Simulation summary

At the DFT (PBEsol) level, KSrMg4 (space group F-43m, cubic) shows a directionally averaged resistivity–mean free path product of 16.36 10⁻¹⁶ Ω m², a ν_VRH of 0.265, a longitudinal sound speed in the polycrystalline material of 4.447 km s⁻¹, a v_t (polycrystal) of 2.515 km s⁻¹ and a Θ_D (elastic) of 263.7 K.
According to DFT (PBEsol), RuRh2Pt (space group I-4m2) has a directionally averaged resistivity–mean free path product of 4.633 10⁻¹⁶ Ω m², a ρλ figure of merit for basal-plane transport of 4.332 10⁻¹⁶ Ω m², an out-of-plane (c-axis) ρλ product of 5.381 10⁻¹⁶ Ω m², a ν_VRH of 0.257, a longitudinal sound speed in the polycrystalline material of 6.023 km s⁻¹ and a v_t (polycrystal) of 3.446 km s⁻¹.